DFT results

According to DFT-r2SCAN, FePt₂Ni in P-6m2 has a mean density of states in a window of roughly ±0.2 eV centred on E_F of 0.712 states/eV per atom, an average band velocity magnitude at E_F of 4.593 10⁵ m/s, a spin polarisation of the electronic states near the Fermi level of -53.53 % and a largest single-site spin moment (m_max) of 3.104 μ_B.